## H + Ta system (two neutral atoms in free space), lowest electronic state found, positive if the Ta end is positive
scalar-relativistic r2SCAN results
dipole at 0.3 Å internuclear separation: -0.11 D
dipole at 0.35 Å internuclear separation: -0.07 D
dipole at 0.4 Å internuclear separation: -0.03 D
dipole at 0.45 Å internuclear separation: 0.38 D
dipole at 0.5 Å internuclear separation: 0.37 D
dipole at 0.6 Å internuclear separation: 0.32 D

## Mg + Br system (two neutral atoms in free space), lowest electronic state found, positive if the Br end is positive
scalar-relativistic r2SCAN results
dipole at 2 Å internuclear separation: -1.76 D
dipole at 2.2 Å internuclear separation: -2.61 D

## gaseous Ru(SiH3)(CH3)(CO)2
ωB97X-D3(BJ) results
permanent electric dipole moment (μ): 2.51 D

## gaseous C16H48O2Si8 (SMILES C[Si](C)(C)O[Si]1(C)[Si](C)(C)[Si](C)(C)[Si](C)(O[Si](C)(C)C)[Si](C)(C)[Si]1(C)C), from the crystal with space group P21/c, 2 formula units per primitive cell
rev-vdW-DF2 results
net dipole moment: 0.20 D
average Si–O bond length: 1.665 Å
average Si–C bond length: 1.891 Å
mean Si-Si bond length: 2.357 Å

## an isolated pair of neutral P and Bi atoms, lowest electronic state found, positive if the Bi end is positive
scalar-relativistic r2SCAN results
dipole at 1.3 Å internuclear separation: 0.79 D
dipole at 1.4 Å internuclear separation: 0.63 D
dipole at 1.5 Å internuclear separation: 0.63 D
dipole at 1.6 Å internuclear separation: 0.77 D
dipole at 1.8 Å internuclear separation: 1.20 D
dipole at 2 Å internuclear separation: 1.62 D

## gaseous COBr, name: bromooxocarbon
ωB97M-V without VV10//ωB97X-D3(BJ) results
magnitude of the dipole moment: 0.39 D

## K + Cr system (two neutral atoms in free space), lowest electronic state found, positive if the Cr end is positive
scalar-relativistic r2SCAN results
dipole at 0.5 Å internuclear separation: -1.06 D
dipole at 0.6 Å internuclear separation: 0.96 D
dipole at 0.7 Å internuclear separation: 2.73 D
dipole at 0.8 Å internuclear separation: 1.71 D
dipole at 0.9 Å internuclear separation: 1.53 D
dipole at 1 Å internuclear separation: 0.82 D

## gaseous PEt
PBE0-D3(BJ) results
molecular dipole: 1.56 D
E_HOMO: -6.52 eV
theoretical ΔE_HOMO-LUMO: 4.19 eV
zero-point vibrational correction: 170.6 kJ/mol
S°_298: 287 J/(mol K)
harmonic wavenumber of the most intense infrared absorption: 3047 1/cm

## Sc + Au system (two neutral atoms in free space), lowest electronic state found, positive if the Au end is positive
scalar-relativistic r2SCAN results
dipole at 0.7 Å internuclear separation: -3.22 D
dipole at 0.8 Å internuclear separation: -2.85 D
dipole at 0.9 Å internuclear separation: -3.23 D
dipole at 1 Å internuclear separation: -3.93 D
dipole at 1.1 Å internuclear separation: -4.64 D
dipole at 1.2 Å internuclear separation: -5.19 D

## gaseous Rh(C2H5)CpI(CO)
ωB97X-D3(BJ) results
permanent electric dipole moment (μ): 5.28 D

## N + Cr system (two neutral atoms in free space), lowest electronic state found, positive if the Cr end is positive
scalar-relativistic r2SCAN results
dipole at 1.4 Å internuclear separation: 2.31 D

## gaseous AlH3(NH3)
PBE0-D3(BJ) results
molecular dipole: 5.37 D
E_HOMO: -7.43 eV
theoretical ΔE_HOMO-LUMO: 6.44 eV
zero-point vibrational correction: 154.4 kJ/mol
S°_298: 270 J/(mol K)
harmonic wavenumber of the most intense infrared absorption: 1839 1/cm